First-principles data

formula; case; theory; remark; result
fluorine-doped TiO2 in the anatase (I41/amd) structure (F on 3.12% of O sites, 1.8×10²¹ F atoms per cm³); periodic charge-neutral doping, pristine r2SCAN lattice constants, SOC not included; r2SCAN; not checked against measurements; Fermi level above the conduction band edge 0.438 eV
F-43m AlAs containing 3.4×10²⁰ cm⁻³ of S_As defects (1.56% of As sites); periodic charge-neutral doping, pristine r2SCAN lattice constants, SOC not included; HSE06 on r2SCAN geometries; not checked against measurements; Fermi level above the conduction band edge (undoped host with as many electrons in jellium) 0.228 eV
In2O3:Cl (Ia-3, [Cl] = 4.8×10²⁰ cm⁻³, 1.04% of O sites); periodic charge-neutral doping, pristine r2SCAN lattice constants, SOC not included; TASK on r2SCAN geometries; not checked against measurements; Fermi level above the conduction band edge 0.757 eV
F-43m InSb containing 9.0×10²⁰ cm⁻³ of Se_Sb defects (6.25% of Sb sites); non-SOC calculation, ordered array of charge-neutral dopants, undoped r2SCAN+rVV10 cell parameters; LAK on r2SCAN geometries; "not checked against measurements; the Fermi level is uncertain; the sampled k-points may miss some valleys"; Fermi level above the conduction band edge 1.064 eV